DFT results

According to r²SCAN, In2Au3Ag6 in C2/m has a unscreened plasma energy of free electrons of 7.51 eV, a least unscreened plasma energy over polarisations of 6.96 eV, a plasmonic quality −ε1/ε2 at 633 nm of 2.5, a sunlight absorbed by an opaque piece of 17 %, a daylight through a 10 nm film of 40 % and a width of hyperbolic range of 0.00 eV.